DFT results

Compound; Case; Method; Average transverse stress at the stress maximum along the load axis, positive in tension [GPa]; τ on the boundary plane at the highest normal stress [GPa]
Al substituting for Cu at the Σ5 (210)[001] symmetric tilt grain boundary in fcc Cu; one Al atom per 0.14 nm² of boundary, pulled along its normal at 0 K with the lateral lattice held, 30-site bicrystal 3.6 Å across at its narrowest with boundaries 12 Å apart; r²SCAN; 14.0; 0.0